Simulation summary

Crystal, Space group, System, Functional, Specific surface energy [J m⁻²]
Li2HgSiSe4(001) surface, I-42m, -, r2SCAN, 0.4
Nb3B2(221) surface, P4/mbm, -, PBEsol, 3.4
PtPb, P63/mmc, (20-21) surface, r2SCAN, 0.8
CuZn3InS5(01-1) surface, P1, -, r2SCAN, 0.4